Simulation summary

compound	symmetry	system	functional	result
orthorhombic Nb8C3N5	Amm2, #38	-	BEEF-vdW	density of states within about 0.4 eV of the Fermi level 0.453 states/eV per atom
β-TeO3	-	-	HISS	computed smallest direct gap 3.857 eV
rhombohedral ordered Sc2Si1.5Ge0.5O7	R-3m, #166	-	r2SCAN0	onset of strong absorption (10 per μm) 7.477 eV; reflectance at 589 nm 9.436 %; refractive index at 589 nm 1.887; extinction coefficient at 589 nm 0.000; refractive index at 193 nm 2.195; extinction coefficient at 193 nm 0.000
trigonal Zr12O3N	P312, #149	-	PBEsol	density of states within about 0.4 eV of the Fermi level 0.646 states/eV per atom; energy of mixing from Zr3O and Zr3N in the P-31c structure -0.638 meV/atom
cubic Pt3Al	-	rhodium replacing aluminum, 1 in 8	r2SCAN	density of states within about 0.4 eV of the Fermi level 0.770 states/eV per atom
monoclinic ScSeS	C2/m, #12	-	LDA	computed band gap 0.00 eV
hexagonal Cu3Al	P6_3/mmc, #194	(0001)-oriented surface, 8.4 Å film	vdW-DF-C09	surface energy 1.95 J/m2
tetragonal BaCuPS4	I-4, #82	(100)-oriented surface, 16.9 Å film	PBEsol	surface energy 0.18 J/m2